First-principles data

trigonal ordered ZnS0.5Se0.5 (#156) was studied in GGA-PBEsol, where its lattice parameter a equals 3.882 Å, its c lattice constant equals 12.76 Å, its mass density equals 4.824 g/cm^3, its average nearest-neighbor distance equals 2.361 Å and its shortest Zn nearest-neighbor distance equals 2.320 Å.
Within GGA-PBE, rhombohedral Co1 O1 Pt1 Se1 (#160) (-3% uniaxial strain along [11-20]) is found to have a lattice parameter a of 3.149 Å, a c lattice constant of 20.08 Å, a mass density of 10.31 g/cm^3, an average nearest-neighbor distance of 2.071 Å, a minimum distance from Co to its nearest neighbors of 2.045 Å and a d_max from Co to its first coordination shell of 2.248 Å.
Within GGA-PBE, orthorhombic Nb1 Sc1 Si2 (#26) (-1% biaxial strain in the (001) plane) is found to have a lattice parameter a of 3.693 Å, a cell length b of 5.132 Å, a c lattice constant of 6.846 Å, a mass density of 4.968 g/cm^3, an average nearest-neighbor distance of 2.533 Å and a minimum distance from Si to its nearest neighbors of 2.412 Å.
Within GGA-PBEsol, hexagonal As1 Cu1 F3 Li4 (#191) is found to have a lattice parameter a of 5.163 Å, a c lattice constant of 4.922 Å, a mass density of 3.263 g/cm^3, an average nearest-neighbor distance of 1.987 Å, a minimum distance from Li to its nearest neighbors of 1.852 Å and a d_max from Li to its first coordination shell of 1.852 Å.
rhombohedral ordered CdIn0.5Ga1.5O4 (#166) was studied in GGA-PBEsol, where its lattice parameter a equals 6.133 Å, its c lattice constant equals 15.55 Å, its mass density equals 6.655 g/cm^3, its average nearest-neighbor distance equals 2.046 Å, its minimum distance from Cd to its nearest neighbors equals 2.157 Å and its d_max from Cd to its first coordination shell equals 2.174 Å.
InYAl2N4 (Pmm2) was studied in GGA-PBE, where its lattice parameter a equals 3.495 Å, its cell length b equals 4.687 Å, its c lattice constant equals 6.356 Å, its mass density equals 5.004 g/cm^3 and its average nearest-neighbor distance equals 1.991 Å.
orthorhombic F7 Mn3 Na1 (#74) was studied in PBE+U, where its lattice parameter a equals 7.467 Å, its cell length b equals 10.82 Å and its c lattice constant equals 7.588 Å.
trigonal Ga1 Ge2 Sb1 Te5 (#156) (-2.4% biaxial strain in the (0001) plane) was studied in rev-vdW-DF2, where its lattice parameter a equals 4.094 Å, its c lattice constant equals 17.19 Å, its mass density equals 6.486 g/cm^3, its average nearest-neighbor distance equals 2.901 Å, its minimum distance from Te to its nearest neighbors equals 2.750 Å and its d_max from Te to its first coordination shell equals 3.164 Å.
orthorhombic Cu1 O2 Sn1 (#74) (+1% biaxial strain in the (100) plane) was studied in GGA-PBEsol, where its lattice parameter a equals 5.308 Å, its cell length b equals 5.464 Å, its c lattice constant equals 9.364 Å, its mass density equals 5.240 g/cm^3, its average nearest-neighbor distance equals 2.010 Å and its minimum distance from O to its nearest neighbors equals 1.934 Å.
Within GGA-PBEsol, Ge6O (P-31m) (at 20 GPa) is found to have a lattice parameter a of 5.053 Å, a c lattice constant of 4.523 Å, a mass density of 7.499 g/cm^3, an average nearest-neighbor distance of 2.204 Å, a minimum distance from Ge to its nearest neighbors of 2.204 Å and a d_max from Ge to its first coordination shell of 2.204 Å.
Be4Se3S (P-43m) (-2% biaxial strain in the (111) plane) was studied in GGA-PBE, where its lattice parameter a equals 5.051 Å, its mass density equals 3.932 g/cm^3, its average nearest-neighbor distance equals 2.152 Å, its minimum distance from S to its nearest neighbors equals 2.116 Å, its d_max from S to its first coordination shell equals 2.147 Å and its relative change in the (111) interplanar spacing equals 0.778 %.
Within r2SCAN meta-GGA, Zn3SeTe2 (P3m1) is found to have a lattice parameter a of 4.214 Å, a c lattice constant of 20.76 Å, a mass density of 5.518 g/cm^3, an average nearest-neighbor distance of 2.556 Å, a minimum distance from Te to its nearest neighbors of 2.612 Å and a d_max from Te to its first coordination shell of 2.652 Å.